First-principles data

Crystal, System, Functional, Remark, Result
Pca2_1 ZrO₂ (111) slab in vacuum (5 cation layers), "polar axis c, in-plane lattice relaxed, with areas as cut, with 1 × (OH⁻ added on the positive face and H⁺ added on the negative face) per 46 Å² cell", r2SCAN+rVV10, not checked against measurements, "Δd_1,2/d_bulk (cation layers counted from the positive-polarization face) 1.5 %; Δd_2,3/d_bulk (cation layers counted from the positive-polarization face) 0.9 %; Δd_3,4/d_bulk (cation layers counted from the positive-polarization face) 1.4 %; Δd_4,5/d_bulk (cation layers counted from the positive-polarization face) 1.0 %"
a free-standing (011) film of 16 cation layers cut from polar orthorhombic (Pca21) HfO2, "polar axis c, bare, faces named by its polarization as cut", r2SCAN+rVV10, "this method missed its lab check; the film left that phase as it relaxed, and what it became depends on the search; the phase may yet survive in DFT; a lower form may have been missed", "Δd_1,2/d_bulk (cation layers counted from the positive-polarization face) -36.3 %; Δd_2,3/d_bulk (cation layers counted from the positive-polarization face) 40.1 %; Δd_3,4/d_bulk (cation layers counted from the positive-polarization face) -27.9 %; Δd_4,5/d_bulk (cation layers counted from the positive-polarization face) 33.3 %; Δd_5,6/d_bulk (cation layers counted from the positive-polarization face) -24.9 %; Δd_6,7/d_bulk (cation layers counted from the positive-polarization face) 31.2 %"
"substrate-free Hf₀.₅Zr₀.₅O₂ film 5 cation layers thick, cut parallel to the (101) plane of the tetragonal P42/nmc crystal", "planes indexed in a 3.6 × 3.6 × 5.2 Å lattice, alternating hafnium and zirconium planes, 2 F replacing oxygen at each of 1 site(s) per 45 Å² per face", r2SCAN+rVV10, not checked against measurements, expansion (+) or contraction (−) of the 1–2 cation layer spacing relative to bulk (numbering starts at the face with the higher vacuum level) 0.0 %; expansion (+) or contraction (−) of the 2–3 cation layer spacing relative to bulk (numbering starts at the face with the higher vacuum level) 0.1 %; expansion (+) or contraction (−) of the 3–4 cation layer spacing relative to bulk (numbering starts at the face with the higher vacuum level) 0.2 %; expansion (+) or contraction (−) of the 4–5 cation layer spacing relative to bulk (numbering starts at the face with the higher vacuum level) -0.2 %